Simulation summary

With r2SCAN meta-GGA, we obtain for NiCuSn2 (space group P-3m1) an a-axis length of 4.019 Å and a lattice constant c of 5.061 Å.